## As at the Σ17 (530)/[001] STGB of body-centered cubic Mo, solute coverage of one atom per 0.87 nm²
DFT (r2SCAN) results
remark: not checked against measurements
free-surface segregation energy from a substitutional site in bulk Mo (negative if bound) (solute at its most stable site on either fracture surface): -3.47 eV